## one CO2 molecule on free-standing monolayer h-BN with a ten-atom hole (two fused rings) whose 8 rim atoms each carry one H, at the permeation transition state, relaxed defect with two inequivalent sides, one labeled upper
r2SCAN+rVV10 results
harmonic wavenumber ν̃ of the highest-frequency guest mode (rigid membrane): 2405 cm^-1
2nd highest harmonic vibrational frequency of the guest (sheet fixed): 1349 cm^-1
guest harmonic frequency ω (mode 3 in descending order, sheet held stationary): 632 cm^-1
4th highest harmonic frequency from the guest-only partial Hessian: 617 cm^-1
5th highest harmonic frequency from the guest-only partial Hessian: 128 cm^-1